Computed values

PW91 gives Li2In3Sn2Pb in No. 47 a volume of 25.6 Å³/atom.
MACE-MPA-0 (machine-learned potential) gives AuLaO2 in No. 194 a volume of 19.6 Å³/atom.